According to SCAN+rVV10, orthorhombic ZrTa4Mo (space group Amm2) has a density of states within about 0.2 eV of the Fermi level of 1.295 states/eV per atom.
At the PBEsol+SOC level, rhombohedral GdNdO2 (space group R-3m) shows a density of states within about 0.2 eV of the Fermi level of 1.659 states/eV per atom, a largest spin moment on one atom of 6.692 μB and a largest orbital moment on one atom, in size of 2.133 μB.
According to GGA-PBEsol, monoclinic PbHgSeTe (space group P2/m) has a density of states within about 0.2 eV of the Fermi level of 0.279 states/eV per atom.
According to PBEsol+SOC, tetragonal CuFeBi (space group P4/nmm) (uniaxial strain ∥ [001]: -0.8%) has a density of states within about 0.2 eV of the Fermi level of 0.460 states/eV per atom, a largest spin moment on one atom of 2.471 μB and a largest orbital moment on one atom, in size of 0.116 μB.
At the optB88-vdW level, monoclinic Pt2AgAuGa4 (space group Pm) (+1% (010) biaxial strain) shows a density of states within about 0.2 eV of the Fermi level of 0.258 states/eV per atom.
According to GGA-PBEsol, tetragonal Ti5Ni4Al (space group P4/mmm) has a density of states within about 0.2 eV of the Fermi level of 1.208 states/eV per atom.
At the r²SCAN level, Ni2CuSn4 (space group R-3m) (+2% biaxial strain in the (0001) plane, other dimensions held) shows a density of states within about 0.2 eV of the Fermi level of 0.349 states/eV per atom, an energy relative to the unstrained cell of 9.706 meV/atom and a mean in-plane stress, positive in tension of 4.112 GPa.
At the SOGGA level, orthorhombic MgCrFe2B4 (space group Pmmm) shows a density of states within about 0.2 eV of the Fermi level of 0.401 states/eV per atom, a spin polarisation near the Fermi level of 5.81 % and a largest spin moment on one atom of 1.092 μB.
At the DFT-LDA level, hexagonal MnTe (space group P63/mmc) shows a density of states within about 0.2 eV of the Fermi level of 0.570 states/eV per atom, a mean Fermi velocity of 2.673 10⁵ m/s and a largest spin moment on one atom of 3.494 μB. As measured, it has an ordered moment of 5 μB (NiAs type, for Mn).
According to GGA-PBEsol, LaZrPd6 (space group P4/mmm) (+1.5% uniaxial strain along [100], other dimensions held) has a density of states within about 0.2 eV of the Fermi level of 0.184 states/eV per atom, an energy relative to the unstrained cell of 2.776 meV/atom and a uniaxial stress, positive in tension of 3.510 GPa.
At the r²SCAN level, Mn2CrGeS6 (space group R3) (+3% uniaxial strain along [0001]) shows a density of states within about 0.2 eV of the Fermi level of 0.200 states/eV per atom, a spin polarisation near the Fermi level of 48.54 % and a largest spin moment on one atom of 3.632 μB.
At the r²SCAN-L level, tetragonal FeCo2Pt (space group P4/mmm) shows a density of states within about 0.2 eV of the Fermi level of 0.836 states/eV per atom, a mean Fermi velocity of 3.731 10⁵ m/s, a spin polarisation near the Fermi level of -60.05 % and a largest spin moment on one atom of 2.849 μB.
According to mBEEF, W2Co3Cu (space group R-3m) (on the lattice of Nb2Co3Cu) has a density of states within about 0.2 eV of the Fermi level of 0.884 states/eV per atom, a spin polarisation near the Fermi level of -5.71 % and a largest spin moment on one atom of 1.764 μB.
According to GGA-PBEsol, monoclinic Hf2Ti2C3 (space group C2/m) has a density of states within about 0.2 eV of the Fermi level of 0.378 states/eV per atom.
According to SOGGA, rhombohedral In3BSb4 (space group R-3m) (P = 6 GPa) has a density of states within about 0.2 eV of the Fermi level of 0.488 states/eV per atom.
At the vdW-DF3-opt1 level, cubic Zn6SnSiNF (space group F-43m) (remark: doubtful) shows a density of states within about 0.2 eV of the Fermi level of 0.320 states/eV per atom.
According to optB86b-vdW, AgAl7 (space group Fm-3m) has a density of states within about 0.2 eV of the Fermi level of 0.300 states/eV per atom.
At the DFT-LDA level, tetragonal Pt8Pb (space group I4/mmm) shows a density of states within about 0.2 eV of the Fermi level of 1.148 states/eV per atom.
According to GGA-PBEsol, tetragonal Hg3Ni4Si (space group P4/mmm) (P = 9 GPa) has a density of states within about 0.2 eV of the Fermi level of 0.447 states/eV per atom.
According to GGA-PBEsol, cubic TiRhCoZn (space group F-43m) has a density of states within about 0.2 eV of the Fermi level of 0.192 states/eV per atom, a mean Fermi velocity of 3.822 10⁵ m/s, a shear modulus (Hill average) of 89.02 GPa, a Young's modulus (Hill average) of 233.8 GPa, an elastic constant C11 of 298.1 GPa and an elastic constant C12 of 163.6 GPa.
According to LAK, orthorhombic Zr4P3O (space group Cmmm) (+3.6% [001]/[010] shear strain) has a density of states within about 0.2 eV of the Fermi level of 0.510 states/eV per atom.
According to GGA-PBEsol, tetragonal Sc2Pd3Ag (space group P4mm) (-2% (001) biaxial strain) has a density of states within about 0.2 eV of the Fermi level of 0.608 states/eV per atom, an energy relative to the unstrained cell of 6.526 meV/atom and a mean in-plane stress, positive in tension of -3.029 GPa.
At the LAK level, trigonal Zr2Au4Cd3 (space group P-3m1) shows a density of states within about 0.2 eV of the Fermi level of 0.420 states/eV per atom.
At the r²SCAN level, trigonal U2SbN2 (space group P-3m1) shows a density of states within about 0.2 eV of the Fermi level of 0.744 states/eV per atom, a spin polarisation near the Fermi level of 75.99 % and a largest spin moment on one atom of 1.401 μB.